DFT results

Calculations on C6H5BrN2 in P-1, No. 2 with HSE06+D3(BJ) (remark: doubtful: the cell isn't fully relaxed) yield a calculated smallest valence-to-conduction band gap at the same k-point of 3.034 eV and a harmonic mean of the directional hole effective masses of 4.198 m₀.

With DD-PBE0, we obtain for Cs3NaNb4O12 in Im-3m a calculated smallest valence-to-conduction band gap at the same k-point of 2.442 eV.

Calculations on ordered Rb0.5Cs0.5ScS2 in P-6m2, No. 187 with DD-RSH-CAM yield a calculated smallest valence-to-conduction band gap at the same k-point of 4.105 eV.

Calculations on Zn3Cd3TeS3Se2 in Cm, No. 8 with revM06 yield a calculated smallest valence-to-conduction band gap at the same k-point of 3.112 eV.

With vdW-DF3-opt1, we obtain for CIN in Pmmn, No. 59 a calculated smallest valence-to-conduction band gap at the same k-point of 3.781 eV.

With HSE06, we obtain for ZnSnF6 in R-3 a calculated smallest valence-to-conduction band gap at the same k-point of 6.128 eV.

With r2SCAN+D3(BJ), we obtain for C12H14N2O2Te4 in P21/c, No. 14 a calculated smallest valence-to-conduction band gap at the same k-point of 0.635 eV.

Calculations on Al3InBN5 in R3m, No. 160 with LDA yield a calculated smallest valence-to-conduction band gap at the same k-point of 1.348 eV.